DFT results

formula; space group; system; functional; result
wurtzite GaN; P63mc; F on N's site, charge +2; DFT (r2SCAN); "minimum principal value of the onsite force-constant tensor Φ_ii of the fluorine atom 3.6 eV/Å²; on-site force constant of F along the intermediate principal axis 3.7 eV/Å²; F self-force constant along the stiffest principal axis 3.7 eV/Å²"
BN; F-43m; F on N's site, charge +2; DFT (r2SCAN); F self-force constant (same in all directions) 9.6 eV/Å²
sapphire (Al2O3); -; F-for-O substitution (FO), charge state +1; DFT (PBEsol); "minimum principal value of the onsite force-constant tensor Φ_ii of the fluorine atom 6.2 eV/Å²; on-site force constant of F along the intermediate principal axis 8.7 eV/Å²; F self-force constant along the stiffest principal axis 11.5 eV/Å²"
bixbyite In2O3; Ia-3; interstitial F, charge -1; hybrid DFT (HSE06); "minimum principal value of the onsite force-constant tensor Φ_ii of the fluorine atom 5.0 eV/Å²; on-site force constant of F along the intermediate principal axis 11.3 eV/Å²; F self-force constant along the stiffest principal axis 11.3 eV/Å²"